First-principles data

crystal & system & functional & remark & result \\
\hline
low-density a-InGaZnO$_{4}$ (5.53 g/cm³) with interstitial O & charge -2, as an oxide ion, with O bonded to Zn at 1.87 Å, Ga at 1.90 Å, In at 2.32 Å & r2SCAN & a learned potential made the glass; a lower form exists & maximum harmonic wavenumber ν̃_max of the defect atoms, host held fixed 634 cm^-1; Bader charge of that O -1.29 e \\
a-In-Zn-O (In:Zn = 1:5) containing an F_i defect & Q = -1, fluoride ion, CN = 3, r(Zn–F) = 2.12/2.15/2.19 Å & r2SCAN & a learned potential made the glass & maximum harmonic wavenumber ν̃_max of the defect atoms, host held fixed 322 cm^-1; Bader charge of that F -0.81 e \\
F at an interstitial site in amorphous In-Ga-Zn oxide (In:Ga:Zn = 1:1:2 at. ratio) & charge -1, as a fluoride ion, with F bonded to Zn at 1.95 Å, Ga at 2.00 Å, Zn at 2.47 Å & r2SCAN & a learned potential made the glass & maximum harmonic wavenumber ν̃_max of the defect atoms, host held fixed 444 cm^-1; Bader charge of that F -0.80 e \\